First-principles data

PBE run on ScAlCl6 (space group R-3), Ti substituting for Al, 1 in 4 finished: net spin magnetisation per cell = 1 Bohr magnetons, highest spin magnetic moment among all atomic sites = 0.759 Bohr magnetons
r2SCAN run on Cu2Na2TeO6 (space group C2/m, #12), N-on-O substitution (4-fold site), 1 in 24 finished: net spin magnetisation per cell = 1 Bohr magnetons, highest spin magnetic moment among all atomic sites = 0.651 Bohr magnetons
PBEsol run on AlInSb2 (space group R3m, #160), neutral missing Sb atom (next to 1 Al and 3 In), 28-atom cell (remark: doubtful) finished: net spin magnetisation per cell = 0.158 Bohr magnetons, highest spin magnetic moment among all atomic sites = 0.011 Bohr magnetons
MS2 run on pyrite iron disulfide, neutral missing Fe atom, 24-atom cell finished: net spin magnetisation per cell = 1.999 Bohr magnetons, highest spin magnetic moment among all atomic sites = 0.277 Bohr magnetons
rev-vdW-DF2 run on Ge15Si (space group P3m1), neutral Ge vacancy (site 10 of 15), 48-atom cell (remark: doubtful) finished: net spin magnetisation per cell = 0.434 Bohr magnetons, highest spin magnetic moment among all atomic sites = 0.043 Bohr magnetons
LDA run on TiGeO4 (space group Cmmm, #65), N-on-O substitution (next to 2 Ge and 1 Ti), 25% N finished: net spin magnetisation per cell = 0.998 Bohr magnetons, highest spin magnetic moment among all atomic sites = 0.296 Bohr magnetons
r2SCAN run on ScAlO3 (space group R3c), neutral Sc vacancy, 40-atom cell finished: net spin magnetisation per cell = 3 Bohr magnetons, highest spin magnetic moment among all atomic sites = 0.609 Bohr magnetons
r2SCAN run on WZ aluminum arsenide, Ge-on-Al substitution, 1 in 24 (remark: doubtful) finished: net spin magnetisation per cell = 0.500 Bohr magnetons, highest spin magnetic moment among all atomic sites = 0.065 Bohr magnetons
PBEsol run on zinc-blende ZnO, neutral missing Zn atom, 32-atom cell (remark: doubtful: the moment doesn't fit the electron count, so bands are partly filled on this k-mesh) finished: net spin magnetisation per cell = 0.887 Bohr magnetons, highest spin magnetic moment among all atomic sites = 0.105 Bohr magnetons
LDA run on zinc-blende aluminum phosphide (space group F-43m, #216), neutral Al-on-P antisite, 32-atom cell finished: net spin magnetisation per cell = 1.998 Bohr magnetons, highest spin magnetic moment among all atomic sites = 0.696 Bohr magnetons
MS2 run on Al2NiRu (space group Fm-3m, #225), Mn-on-Ni substitution, 1 in 8 (remark: doubtful) finished: net spin magnetisation per cell = 0.000 Bohr magnetons, highest spin magnetic moment among all atomic sites = 0.000 Bohr magnetons
LDA run on Al4Se3S (space group P3m1), Ge substituting for Al (site 4 of 4), 1 in 16 (remark: doubtful) finished: net spin magnetisation per cell = 0.000 Bohr magnetons, highest spin magnetic moment among all atomic sites = 0.000 Bohr magnetons
PBE run on Al4P3N (space group P-43m, #215), Ge-on-P substitution, 1 in 12 (remark: doubtful) finished: net spin magnetisation per cell = 0.969 Bohr magnetons
r2SCAN run on Al2AsSb (space group P3m1), Te substituting for As, 1 in 9 (remark: doubtful) finished: net spin magnetisation per cell = 0.000 Bohr magnetons, highest spin magnetic moment among all atomic sites = 0.000 Bohr magnetons
PBE run on CoCl2 (space group I-42d), In substituting for Co, 1 in 10 finished: net spin magnetisation per cell = 2.007 Bohr magnetons, highest spin magnetic moment among all atomic sites = 2.324 Bohr magnetons
PBE run on Ge3SiO8 (space group P2/m), N substituting for O (site 3 of 4), 3.12% N finished: net spin magnetisation per cell = 1 Bohr magnetons
LDA run on Sn4SSe7 (space group P3m1, #156), Cl-on-Se substitution (site 5 of 7), 1 in 21 (remark: doubtful) finished: net spin magnetisation per cell = 0.000 Bohr magnetons, highest spin magnetic moment among all atomic sites = 0.000 Bohr magnetons
PBE run on RbKNb2O6 (space group Amm2), N substituting for O (site 4 of 4), 16.7% N finished: net spin magnetisation per cell = 0.915 Bohr magnetons, highest spin magnetic moment among all atomic sites = 0.591 Bohr magnetons
r2SCAN0 run on Bi2ScSbTe6 (space group Cm, #8), neutral Bi-on-Te antisite (site 1 of 6), 30-atom cell (remark: doubtful) finished: net spin magnetisation per cell = 0.004 Bohr magnetons, highest spin magnetic moment among all atomic sites = 0.001 Bohr magnetons
r2SCAN run on MnCuO2 (space group P-1, #2), Li-on-Cu substitution, 1 in 8 finished: net spin magnetisation per cell = 0.000 Bohr magnetons, highest spin magnetic moment among all atomic sites = 3.673 Bohr magnetons
rSCAN run on ZrSiC2 (space group P63mc), Sc substituting for Zr, 25% Sc (remark: doubtful: the moment doesn't fit the electron count, so bands are partly filled on this k-mesh) finished: net spin magnetisation per cell = 0.673 Bohr magnetons, highest spin magnetic moment among all atomic sites = 0.187 Bohr magnetons
LDA run on CaC2-type barium peroxide, Cl-on-O substitution, 6.25% Cl finished: net spin magnetisation per cell = 1 Bohr magnetons, highest spin magnetic moment among all atomic sites = 0.238 Bohr magnetons
PBE run on AlGa3O6 (space group Cm, #8), Pb-on-Ga substitution (site 2 of 3), 1 in 9 (remark: doubtful) finished: net spin magnetisation per cell = 0.926 Bohr magnetons
PBEsol run on SnSiO4 (space group C2221), Al substituting for Sn, 1 in 4 finished: net spin magnetisation per cell = 1 Bohr magnetons, highest spin magnetic moment among all atomic sites = 0.132 Bohr magnetons
LDA run on tetragonal perovskite lead titanate, Ag-on-Pb substitution, 25% Ag (remark: doubtful) finished: net spin magnetisation per cell = 0.068 Bohr magnetons, highest spin magnetic moment among all atomic sites = 0.010 Bohr magnetons
PBEsol run on wolframite-type manganese molybdate, Cr-on-Mo substitution, 1 in 4 finished: net spin magnetisation per cell = 1.923 Bohr magnetons, highest spin magnetic moment among all atomic sites = 2.503 Bohr magnetons
LAK run on scheelite-type zirconium germanate, Ga-on-Ge substitution, 1 in 4 finished: net spin magnetisation per cell = 1 Bohr magnetons, highest spin magnetic moment among all atomic sites = 0.112 Bohr magnetons
r2SCAN+rVV10 run on TiHfS4 (space group P-3m1, #164), As-on-S substitution (next to 3 Ti), 1 in 16 (remark: doubtful) finished: net spin magnetisation per cell = 0.312 Bohr magnetons, highest spin magnetic moment among all atomic sites = 0.087 Bohr magnetons
r2SCAN run on AlS, Sn substituting for Al in a sheet, 1 in 18 (remark: doubtful) finished: net spin magnetisation per cell = 0.500 Bohr magnetons, highest spin magnetic moment among all atomic sites = 0.030 Bohr magnetons
PW91 run on O3-TiNaO2, neutral missing Ti atom, 28-atom cell (remark: doubtful) finished: net spin magnetisation per cell = 2.725 Bohr magnetons
PBEsol run on MgCdSn2O6 (space group R3), Al substituting for Sn (site 2 of 2), 12.5% Al finished: net spin magnetisation per cell = 1 Bohr magnetons, highest spin magnetic moment among all atomic sites = 0.088 Bohr magnetons
PBE run on Ge3Si3N8 (space group C2, #5), neutral missing N atom (site 2 of 4), 28-atom cell finished: net spin magnetisation per cell = 0.999 Bohr magnetons, highest spin magnetic moment among all atomic sites = 0.236 Bohr magnetons